HSE06 run on Hg2Sb2O7 (mercury pyroantimonate) [Fd-3m] finished: unit cell dimension a = 10.38 Å
OFR2 run on Pd3PtW2, thin (110)-oriented layer, about 9 Å thick (on the ordered crystal's own axes) finished: calculated band gap Eg = 0.00 eV
r²SCAN+SOC run on LaRhGa [P63/mmc], (11-20) surface, 6.5 Å film finished: calculated band gap Eg = 0.00 eV
HSE06 run on CuIr4La2P3 [P-4m2], Sb_P (5-fold site), 1 in 9 finished: density of electronic states g(E) within roughly 0.4 eV on either side of the Fermi level = 0.254 states/eV per atom
r2SCAN run on Ni6Co2SiGe3 [Pm] finished: density of electronic states g(E) within roughly 0.4 eV on either side of the Fermi level = 0.582 states/eV per atom
PBEsol run on BaYCo4P4 [P4/mmm] finished: density of electronic states g(E) within roughly 0.2 eV on either side of the Fermi level = 0.745 states/eV per atom, Hill-averaged shear modulus GH = 74.07 GPa, E_VRH = 184.9 GPa, elastic stiffness c11 = 248.9 GPa, elastic stiffness c12 = 65.86 GPa, elastic stiffness c13 = 82.52 GPa
LDA run on MnP-type nickel germanide, (001) facet, 5.7 Å film finished: work function Φ = 4.35 eV
r2SCAN run on ZnAg4Mg2Ba [R-3m], neutral V_Ag (4-fold site), 32-atom cell finished: density of electronic states g(E) within roughly 0.4 eV on either side of the Fermi level = 0.416 states/eV per atom
r²SCAN+rVV10 run on Pd12FeTi3 [P-6m2], neutral B_i, 48-atom cell (remark: doubtful) finished: net spin magnetization integrated over the cell = 13.3 Bohr magnetons
PBEsol run on Ru4MnGe3 [I4/mmm], Al_Ge (14-fold site), 1 in 12 finished: substitution energy E_sub = -1.00 eV
r²SCAN+SOC run on Al2W3NbN6 [P1], neutral C_i, 36-atom cell, from the pure elements (remark: doubtful: it includes the strain energy of another functional's geometry) finished: E_f = 1.16 eV
r2SCAN run on Be2Si2AsP3 [Pm] finished: crystal density = 2.915 g/cm^3, nearest-neighbor distance averaged over all atoms = 2.200 Å, unit cell dimension a = 5.150 Å, b-axis lattice constant = 3.663 Å, unit-cell parameter c = 7.310 Å, angle β between the conventional lattice vectors a and c = 90.03 degrees